rev-vdW-DF2 gives PbGeO2 (space group Cmc21) (on the lattice of SnGeO2) (remark: doubtful) a directional harmonic mean hole mass ⟨1/mh*⟩⁻¹ of 1.416 m_e. DFT-PBEsol gives MgBeO2 (magnesium beryllium oxide) (space group P3m1) (+1.5% uniaxial strain along [1-100], other dimensions held) a ⟨dNN⟩ of 1.720 Å, a min. Be–1NN distance of 1.591 Å and a distance from Be to its farthest first-shell neighbor of 1.591 Å.